First-principles data

Ir2Nb3 (P4/mmm, no. 123) by PET-OMAD-S (machine-learned potential) -> VRH shear modulus G 58.49 GPa, modulus of elasticity (Hill average) 161.2 GPa, C11 356.3 GPa, C12 102.7 GPa, C13 183.3 GPa, C33 349.9 GPa
Zr2Ru6C (Fm-3m) by PET-MAD-S 1.6 (machine-learned potential) -> VRH shear modulus G 64.41 GPa, modulus of elasticity (Hill average) 176.4 GPa, C11 259.6 GPa, C12 207.0 GPa, C44 115.5 GPa, isotropic Poisson ratio (VRH) 0.369
Sc2CrCu9 (P4/mmm) by PET-OMat-S (machine-learned potential) -> VRH shear modulus G 26.19 GPa, modulus of elasticity (Hill average) 72.30 GPa, C11 121.8 GPa, C12 86.08 GPa, C13 92.84 GPa, C33 117.5 GPa
CaRbSbCl6 (P312, no. 149) by r2SCAN meta-GGA -> VRH shear modulus G 5.19 GPa, modulus of elasticity (Hill average) 13.87 GPa, C11 28.96 GPa, C12 18.20 GPa, C13 10.39 GPa
Co4TaCa2Si3 (P-4m2, no. 115) by SevenNet-0 (machine-learned potential) -> VRH shear modulus G 40.73 GPa, modulus of elasticity (Hill average) 110.0 GPa, C11 171.6 GPa, C12 105.1 GPa, C13 101.8 GPa, C33 146.7 GPa
Cs2LiCrH6 (P-3m1) by DFT (PBEsol) -> VRH shear modulus G 9.97 GPa, modulus of elasticity (Hill average) 25.08 GPa, C11 34.35 GPa, C12 13.16 GPa, C13 0.65 GPa, C33 58.06 GPa
B3AlP3As (Pmm2, no. 25) by r2SCAN meta-GGA -> VRH shear modulus G 108.2 GPa, modulus of elasticity (Hill average) 256.4 GPa, isotropic Poisson ratio (VRH) 0.184, Vickers hardness (empirical model) 16.34 GPa, longitudinal wave velocity of the polycrystalline aggregate 9.143 km/s
Au5In (P2/m) by PET-OMat-S (machine-learned potential) (remark: doubtful) -> VRH shear modulus G 11.82 GPa, modulus of elasticity (Hill average) 34.30 GPa, relative total energy (R32 phase taken as zero) 5.02 meV per atom, isotropic Poisson ratio (VRH) 0.451, longitudinal wave velocity of the polycrystalline aggregate 2.829 km/s, transverse sound velocity vt of the polycrystalline aggregate 0.850 km/s
Cd4MgSSe4 (R3m, no. 160) by PET-OMat-S (machine-learned potential) -> VRH shear modulus G 15.47 GPa, modulus of elasticity (Hill average) 41.70 GPa, C11 70.78 GPa, C12 35.20 GPa, C13 30.94 GPa, C33 75.72 GPa
Y4NO3 (Pm-3m, no. 221) by SevenNet-l3i5 (machine-learned potential) -> VRH shear modulus G 75.84 GPa, modulus of elasticity (Hill average) 200.0 GPa, C11 295.6 GPa, C12 128.0 GPa, C44 70.93 GPa, isotropic Poisson ratio (VRH) 0.319
Ti2NiF9 (P-3m1) by DFT (PBEsol) -> VRH shear modulus G 16.49 GPa, modulus of elasticity (Hill average) 46.55 GPa, C11 117.1 GPa, C12 71.55 GPa, C13 73.97 GPa, C33 112.3 GPa
Al2MgP2 (P6_3/mmc, no. 194) by MACE-MPA-0 (machine-learned potential) -> VRH shear modulus G 34.40 GPa, modulus of elasticity (Hill average) 89.29 GPa, C11 132.0 GPa, C12 53.32 GPa, C13 42.57 GPa, C33 122.8 GPa
IrAg2SrF8 (P2/m, no. 10) by SevenNet-l3i5 (machine-learned potential) (remark: doubtful: it relaxed to a cell whose proportions differ from the given one's by over 8%) -> VRH shear modulus G 9.19 GPa, modulus of elasticity (Hill average) 24.60 GPa, isotropic Poisson ratio (VRH) 0.339, longitudinal wave velocity of the polycrystalline aggregate 2.631 km/s, transverse sound velocity vt of the polycrystalline aggregate 1.298 km/s, ΘD (elastic) 170.7 K
Cu2CaSe2 (P-3m1, no. 164) by SevenNet-0 (machine-learned potential) -> VRH shear modulus G 13.01 GPa, modulus of elasticity (Hill average) 36.42 GPa, C11 88.52 GPa, C12 47.53 GPa, C13 43.37 GPa, C33 98.23 GPa
Ge2Sn4Se5Te (P3m1, no. 156) by PET-OMAD-S (machine-learned potential) -> VRH shear modulus G 16.99 GPa, modulus of elasticity (Hill average) 44.84 GPa, C11 76.21 GPa, C12 22.35 GPa, C13 32.98 GPa, C33 48.71 GPa
Cd4Mg2Se5S (P1, no. 1) by PET-OMat-S (machine-learned potential) -> VRH shear modulus G 15.98 GPa, modulus of elasticity (Hill average) 42.96 GPa, isotropic Poisson ratio (VRH) 0.344, longitudinal wave velocity of the polycrystalline aggregate 3.849 km/s, transverse sound velocity vt of the polycrystalline aggregate 1.876 km/s, ΘD (elastic) 206.2 K
BiCs4PO5 (Cm, no. 8) by DFT (PBEsol) -> VRH shear modulus G 8.99 GPa, modulus of elasticity (Hill average) 23.33 GPa, median photon energy hν for optical transitions 6.689 eV, isotropic Poisson ratio (VRH) 0.298, longitudinal wave velocity of the polycrystalline aggregate 2.478 km/s
Pd2Cu3In2 (C2/m), on the lattice of Pd2Au3In2 by MACE-MPA-0 (machine-learned potential) -> VRH shear modulus G 10.74 GPa, modulus of elasticity (Hill average) 29.07 GPa, isotropic Poisson ratio (VRH) 0.353, longitudinal wave velocity of the polycrystalline aggregate 2.392 km/s, transverse sound velocity vt of the polycrystalline aggregate 1.141 km/s, ΘD (elastic) 145.2 K
PbPtTi (F-43m, no. 216), on the lattice of HfPtPb by vdW-DF3-opt2 -> VRH shear modulus G 37.41 GPa, modulus of elasticity (Hill average) 98.80 GPa, C11 135.1 GPa, C12 70.11 GPa, C44 41.11 GPa
ZrGeO4 (I-4m2) by SevenNet-l3i5+D3(BJ) (machine-learned potential) -> VRH shear modulus G 48.29 GPa, modulus of elasticity (Hill average) 132.2 GPa, C11 276.5 GPa, C12 95.22 GPa, C13 134.2 GPa, C33 238.7 GPa
Ga2Ir3Ta (P4/mmm, no. 123), at 5 GPa by SevenNet-l3i5 (machine-learned potential) -> VRH shear modulus G 33.80 GPa, modulus of elasticity (Hill average) 96.76 GPa, C11 324.6 GPa, C12 185.0 GPa, C13 196.3 GPa, C33 309.9 GPa
V5Al (C2/m), on the lattice of Cr5Al by PET-OMat-S (machine-learned potential) -> VRH shear modulus G 53.09 GPa, modulus of elasticity (Hill average) 149.5 GPa, isotropic Poisson ratio (VRH) 0.408, longitudinal wave velocity of the polycrystalline aggregate 7.258 km/s, transverse sound velocity vt of the polycrystalline aggregate 2.861 km/s, ΘD (elastic) 421.4 K
Ga4C3 (R-3m, no. 166) by r2SCAN meta-GGA -> VRH shear modulus G 105.8 GPa, modulus of elasticity (Hill average) 256.1 GPa, C11 331.2 GPa, C12 107.2 GPa, C13 56.09 GPa
cesium hydride (CsH) (Fm-3m, no. 225), on the lattice of RbH by WC -> VRH shear modulus G 9.98 GPa, modulus of elasticity (Hill average) 25.31 GPa, C11 48.45 GPa, C12 3.08 GPa, C44 5.33 GPa
Mg3CdN2O (P4/mmm) by DFT (PBEsol) -> VRH shear modulus G 60.76 GPa, modulus of elasticity (Hill average) 155.7 GPa, C11 215.8 GPa, C12 50.86 GPa, C13 62.19 GPa, C33 303.0 GPa
Ga4Al3P6As (R3m) by PET-OMat-S (machine-learned potential) -> VRH shear modulus G 47.01 GPa, modulus of elasticity (Hill average) 116.8 GPa, C11 146.5 GPa, C12 44.32 GPa, C13 35.63 GPa, C33 156.2 GPa
WLiRbO4 (P6_3, no. 173), on the lattice of RbLiCrO4 by r2SCAN meta-GGA -> VRH shear modulus G 10.38 GPa, modulus of elasticity (Hill average) 29.08 GPa, C11 52.69 GPa, C12 47.37 GPa, C13 39.09 GPa
NaAgTa2N4 (P1) by PET-OMAD-S (machine-learned potential) -> VRH shear modulus G 32.40 GPa, modulus of elasticity (Hill average) 87.41 GPa, highest phonon frequency at q = 0 for the cell used in the calculation 943.5 cm^-1, E − E(I-4 ordering) 0.218 meV per atom, isotropic Poisson ratio (VRH) 0.349, longitudinal wave velocity of the polycrystalline aggregate 4.259 km/s
Ag2Ta5W (P-4m2, no. 115) by EAM (force field) -> VRH shear modulus G 63.93 GPa, modulus of elasticity (Hill average) 173.0 GPa, C11 349.9 GPa, C12 130.4 GPa, C13 122.5 GPa, C33 318.0 GPa
Ag3Rh2Sc3 (P-62m, no. 189) by SevenNet-l3i5 (machine-learned potential) -> VRH shear modulus G 25.74 GPa, modulus of elasticity (Hill average) 71.09 GPa, C11 153.9 GPa, C12 90.21 GPa, C13 74.87 GPa, C33 121.1 GPa
Au2CoMg3 (P4/mmm, no. 123) by PET-OMat-S (machine-learned potential) -> VRH shear modulus G 31.38 GPa, modulus of elasticity (Hill average) 83.64 GPa, C11 107.9 GPa, C12 63.56 GPa, C13 77.71 GPa, C33 96.83 GPa
barium hexaboride (BaB6) (Pm-3m, no. 221) by r2SCAN meta-GGA -> VRH shear modulus G 138.8 GPa, modulus of elasticity (Hill average) 318.1 GPa, C11 395.0 GPa, C12 26.93 GPa, C44 114.8 GPa, isotropic Poisson ratio (VRH) 0.146; vs observed: Young's modulus = 385.4 GPa (293 K)